First-principles data

GGA-PBEsol predicts that Sr4As2O (No. 139) has an atomic volume of 27 Å³ per atom.
PET-OMat-S (machine-learned potential) predicts that Hf3Zr3C2N2 (No. 6) (1 + 1 superlattice) has an atomic volume of 15 Å³ per atom.
GGA-PBEsol predicts that CdHgS2 (No. 156) has an atomic volume of 25 Å³ per atom.
PBE+D3(BJ) predicts that TaSSe (No. 187) has an atomic volume of 20 Å³ per atom.
MACE-MPA-0 (machine-learned potential) predicts that K2SeBr3Cl3 (No. 160) (1 + 1 superlattice) has an atomic volume of 32 Å³ per atom.
GGA-PBE predicts that Li2SrTaNbO7 (No. 107) (1 + 1 superlattice) has an atomic volume of 12 Å³ per atom.
GGA-PBEsol predicts that HfZrV2Si2Ge2 (No. 25) (1 + 1 superlattice) has an atomic volume of 16 Å³ per atom.
PET-MAD-S 1.6 (machine-learned potential) gives wurtzite GaSb (No. 186) an atomic volume of 29 Å³ per atom.
GGA-PBE gives CuAu-ordered AlGaN2 (P-4m2) (1 + 1 superlattice) an atomic volume of 11 Å³ per atom.